DFT results

r²SCAN gives triclinic GeIrO3 in #2 a V/N of 10.4 Å^3/atom. PBEsol+DMFT at 600 K with a fixed double counting, paramagnetic predicts that tetragonal Fe5W8Ti2 in #136 (double counting: fixed, bands: pbesol, kelvin: 600) has a band gap of the paramagnetic state from DMFT of 0.0 eV, a DMFT mass renormalization of 1.65, a DMFT electronic specific heat coefficient per formula unit of 78.4 mJ/(mol K²), a maximum single-axis long-lived local moment of the paramagnetic phase from DMFT of 0.82 Bohr magnetons and a largest equal-time local moment ⟨m_z²⟩^(1/2) from dynamical mean-field theory (DMFT) of 1.93 Bohr magnetons. HSE06 gives tetragonal sodium orthostannate in #114 a calculated band gap of 3.70 eV. r2SCAN+rVV10 gives the (111) surface of CoBrF in Pmn21 (remark: perhaps lowered by a distortion) a surface energy per unit area of 0.24 J/m². HSE06 gives LiBaSr2Sc2GaAs2O5 in Imma a calculated band gap of 2.12 eV. r²SCAN predicts that tetragonal ZrMg2O3 in #119 has a net magnetization of 0.00 μ_B/atom. r²SCAN gives orthorhombic GaZn3N3 in #19 a calculated smallest direct gap of 0.38 eV. r2SCAN+rVV10 predicts that triclinic Ga2GeTe4 in #1 has an enthalpy of formation of -0.22 eV per atom. r²SCAN predicts that rhombohedral Rh2Y3Sb3 in #160 has a V/N of 23.7 Å^3/atom. r²SCAN predicts that Ti3OsIr in I4mm has an enthalpy of formation of -0.78 eV per atom. r²SCAN gives a (10-14) slab of rhombohedral Ba2SbI in #166 a surface energy per unit area of 0.29 J/m². r2SCAN+rVV10 predicts that trigonal V6HfTe8 in #164 has a largest atom-resolved magnetic moment of 2.49 Bohr magnetons, a μ0M of 0.00 T and an energy by which FM order is favored over the best competing order of -159 meV per magnetic atom.